DFT results

Task: estimate the r²SCAN result for Y replacing Mg in wurtzite MgTe (1 out of 24) (remark: doubtful: the moment doesn't fit the electron count, so bands are partly filled on this k-mesh).
Answer: total magnetic moment per cell 0.875 μ_B and largest local spin magnetic moment μ_spin 0.377 μ_B

Task: estimate the PBEsol result for B replacing C (site 2 of 4) in NaC4N3 in P-1, no. 2 (with 6.25% boron).
Answer: total magnetic moment per cell 0.973 μ_B and largest local spin magnetic moment μ_spin 0.165 μ_B

Q: What does optB88-vdW give for Nb replacing Ga in delafossite GaCuO2 (with 25% niobium) (remark: doubtful: the moment doesn't fit the electron count, so bands are partly filled on this k-mesh)?
A: The total magnetic moment per cell is 1.44 μ_B and the largest local spin magnetic moment μ_spin is 1.095 μ_B.

Task: estimate the PBEsol result for a neutral Al vacancy (site 1 of 3) in YGaAl6N8 in P-42m (32-atom cell) (remark: doubtful: the cell, or its vacuum, may be too small for this result).
Answer: total magnetic moment per cell 1 μ_B and largest local spin magnetic moment μ_spin 0.352 μ_B

Q: What does PBEsol give for a neutral Se vacancy (site 1 of 2) in a sheet of HBiSe2O6 (30 atoms per supercell)?
A: The total magnetic moment per cell is 2 μ_B and the largest local spin magnetic moment μ_spin is 0.618 μ_B.

Q: What does LDA give for Bi replacing Si (site 1 of 4) in TiSi2C3 in Cm, no. 8 (1 out of 16) (remark: doubtful)?
A: The total magnetic moment per cell is 0.000 μ_B and the largest local spin magnetic moment μ_spin is 0.000 μ_B.

Task: estimate the M06-SX result for vanadium replacing Ge in Cu2GeTe3 in Cm, no. 8 (1 out of 5).
Answer: total magnetic moment per cell 1.97 μ_B and largest local spin magnetic moment μ_spin 2.283 μ_B

Task: estimate the LDA result for Al replacing Pt in PtBa in P6_3/mmc, no. 194 (with 25% aluminum) (remark: doubtful).
Answer: total magnetic moment per cell 0.030 μ_B and largest local spin magnetic moment μ_spin 0.002 μ_B

Q: What does r²SCAN give for a neutral Li vacancy (next to 5 Li, 4 N and 1 V) in Li7VN4 in P42/nmc (48-atom cell)?
A: The total magnetic moment per cell is 0.957 μ_B and the largest local spin magnetic moment μ_spin is 0.218 μ_B.

Task: estimate the r²SCAN result for Heusler GaMnCo2.
Answer: total magnetic moment per cell 34.8 μ_B and largest local spin magnetic moment μ_spin 2.978 μ_B
Experiment gives it an ordered moment of 3 μB (L21, for Mn).

Task: estimate the r2SCAN+D3(BJ)-ATM result for Ge replacing I (site 2 of 2) in a sheet of InLiI4O12 (1 out of 8).
Answer: total magnetic moment per cell 1 μ_B and largest local spin magnetic moment μ_spin 0.375 μ_B

Q: What does PBEsol give for Mn substituting for Li in Rb2LiAs in Cmcm (1 in 8)?
A: The total magnetic moment per cell is 4.009 μ_B and the largest local spin magnetic moment μ_spin is 3.720 μ_B.